DFT results

Calculations on Tl3OAt [P63/mmc] with r²SCAN+rVV10 yield an effective mass of conduction electrons within the a–b plane of 0.16 m0 and an electron effective mass along c of 2.1 m0.
With DFT (r2SCAN), we obtain for alpha-cuprous aluminum chloride an effective mass of conduction electrons within the a–b plane of 0.44 m0 and an electron effective mass along c of 0.40 m0.
Calculations on rhombohedral RaSn₃Br₈ [#166] with r²SCAN+rVV10 yield an effective mass of conduction electrons within the a–b plane of 0.62 m0 and an electron effective mass along c of 2.7 m0.
Calculations on triclinic C₁₀H₉Cl₂HgN₃ [#2] with r²SCAN+rVV10 yield an electron effective mass along a direction 14° from [011] of 1.3 m0, an electron effective mass along a direction 7° from [01−1] of 1.5 m0 and a CB effective mass me* at 10° from the a* direction of 1.9 m0.